Compound	Symmetry	System	Method	Distance from antimony to the furthest atom in its first coordination sphere [Å]	Average strain perpendicular to the loading direction [%]
monoclinic SbAs₃Se₆	P2₁/m	+1.6% axial strain in the [100] direction	HSE06+D3	2.654	-0.554
monoclinic Ga₂Ni₄ZrHf₃Sb₂	C2	+2.4% axial strain in the [001] direction	HSE06	2.591	-0.549